{"compound": "Hf3ScN2", "space_group": "P-3m1, No. 164", "method": "r²SCAN", "mass per unit volume [g/cm³]": 10.81, "signed distance to the hull of all other phases (positive above) [meV per atom]": 96, "atomisation energy per atom [eV per atom]": 6.83, "total density of states (TDOS) at EF [per eV per atom]": 0.79}
{"compound": "Hf7AlSr8N16", "space_group": "C2/m, No. 12", "method": "r²SCANh", "mass per unit volume [g/cm³]": 8.13, "signed distance to the hull of all other phases (positive above) [meV per atom]": 120}